First-principles data

Formula, System, Method, Remark, Total spin magnetic moment (q = +4) [μ_B]
C vacancy with 4 N in place of 4 Si beside it near the interface of SiO2 on the polar faces of 4H-SiC, "Si-face (0001) 4H-SiC under study at interface 1 with SiO2, defect depth 3.8 Å in the 4H-SiC", HSE06 hybrid DFT, one site in one model, 0.00